Computed values

crystal; case; theory; remark; enthalpy at 298 K relative to the separated reactants [kJ/mol]
reactant complex of the gas-phase reaction HfCp2Cl2 + SiF(OH)(OSiH3)2 → Hf(OSiF(OSiH3)2)Cp2Cl + HCl; "singlet; second reactant: a molecular model of a silanol beside a fluoride; surface modeled: silica"; ωB97M-V//ωB97X-D3(BJ); not checked against measurements; -43.7
intermediate of the gas-phase silylation Rh(cod)Cp + SiH4 → Rh(SiH3)(cod) + CpH; "singlet, whose only reacting bonds are the old Rh-C and the new Rh-Si; cod: 1,5-cyclooctadiene"; PW6B95-D3(BJ)//ωB97X-D3(BJ); not checked against measurements; 79.1
reactant complex of the gas-phase reaction HfCpCl3 + Si(OCH3)(OSiH3)3 → Hf(CH3O)Cl3 + Si(OSiH3)3(cyclo[CHCHCHCHCH]); "singlet; second reactant: a molecular model of a methoxy group; surface modeled: silica"; ωB97M-V//ωB97X-D3(BJ); not checked against measurements; -37.2
reactant complex of the gas-phase abstraction Ti(N(CH3)2)4 + H → Ti(CH3NCH2)(N(CH3)2)3 + H2; doublet state; r²SCAN-D4//ωB97X-D3(BJ); not checked against measurements; -39.4